Calculated properties

Calculations on RuCu5 (C2/m) with PBEsol yield a N(E) within ~0.2 eV of E_F of 0.485 states/eV per atom, a G_H of 68.01 GPa, a VRH Young's modulus of 182.4 GPa, an isotropic Poisson ratio (VRH) of 0.341, a polycrystalline longitudinal sound velocity of 5.351 km s⁻¹ and a transverse wave speed c_T in a polycrystalline solid of 2.627 km s⁻¹.
Calculations on the (010) face of In2Te (Cmcm) (19.4 Å thick film) with LDA yield a N(E) within ~0.2 eV of E_F of 0.372 states/eV per atom.